Computed values

1. AlN(10$\bar{1}$0) surface with one OH on every surface Al atom and one H on every surface N atom, etch step *Al + *OH + HF(g) + H2O(g) → *Al-F + H2O(g) + H2O(g) (HF turning OH into H2O, with H2O as the proton's relay), computational cell spanning 0.93 nm² in the surface plane: rev-vdW-DF2//r2SCAN+rVV10 (remark: not checked against measurements; the surface is metastable, as it has a lower form) E$_a$ (from the adsorbed state) 0.39 eV, transition state energy E$_{TS}$ referenced to the free reactants -0.78 eV, reverse activation energy relative to the adsorbed products 0.53 eV, overall activation energy (maximum energy rise from any state to any later state, desorption included) 0.91 eV
2. zinc-blende ZnTe, Zn-site Ca (Ca$_{\mathrm{Zn}}$): r2SCAN+rVV10 Bader charge on Ca for defect charge state q = 0 1.42 e
3. monoclinic HfO$_2$(010) between platinum(111) electrodes, O atom (bonded to 3 Hf at 1.99 to 2.16 Å; 2.7 Å from the defect's centre; 4.4 Å into the monoclinic HfO2(010) from the electrode's outer plane) at H on O's site (1.7 Å into the monoclinic HfO2(010) from the electrode's outer plane) in a stack: r2SCAN ΔSCF (remark: atoms' shifts narrowly missed their lab check; one small model of the interface; the oxide's binding energies are probably too high) Fermi-level-referenced O 1s binding energy (calibrated with one measured line) 530.22 eV
4. S-substituted BP (F-43m, 1.56% S occupancy on the P site, 6.7×10²⁰ cm⁻³), periodic dopants in charge state q = 0, undoped lattice parameters from r2SCAN, w/o SOC: r²SCAN (remark: the same calculation in HSE06 missed its lab check) Fermi level with the valence band maximum set to zero 1.579 eV, conduction-electron optical mass m$_{opt}$ 0.387 m0, ω$_p$ (unscreened) 1.55 eV